Calculated properties

Mg4Hg11CrS16(1 1 0) slab (space group I-42m) by r2SCAN+rVV10 (remark: perhaps lowered by a distortion) → surface energy 0.55 J m-2
olivine Cd2GeO4(1 0 0) slab by r2SCAN → surface energy 0.82 J m-2
FeCo14Ge (space group P4/mmm), (101) surface by r2SCAN → surface energy 2.16 J m-2
Nb5Ge3 (space group I4/mcm), (112) surface by r2SCAN → surface energy 2.05 J m-2
double perovskite Sr2LaBiO6(1 1 1) slab by r2SCAN → surface energy 0.97 J m-2
La3N2 (space group P-3m1), (10-12) surface by r2SCAN+rVV10 → surface energy 0.81 J m-2
SnGe3 (space group P-4m2), (110) surface by r2SCAN → surface energy 0.93 J m-2
FePt5 (space group Cmmm), (010) surface by r2SCAN → surface energy 1.87 J m-2
K2BaMg(PO4)2(10-12) slab (space group P-3m1) by r2SCAN → surface energy 0.82 J m-2
Cu11In9 (space group P2/m), (102) surface by r2SCAN → surface energy 1.06 J m-2
Nb5Si3 (space group I4/mcm), (112) surface by r2SCAN → surface energy 2.41 J m-2
OsZn15Sn16As24N8(0 1 -1) slab (space group P1) by r2SCAN → surface energy 0.69 J m-2
Hf3Sn(2 2 1) slab (space group Cmcm) by r2SCAN+rVV10 → surface energy 1.92 J m-2
Ti7SiO16(1 1 -1) slab (space group Pc) by r2SCAN → surface energy 1.03 J m-2
Ba17CdCr12S36 (space group P1), (2-10) surface by r2SCAN → surface energy 0.58 J m-2
YAlSi(1 1 2) slab (space group I41md) by r2SCAN+rVV10 → surface energy 1.23 J m-2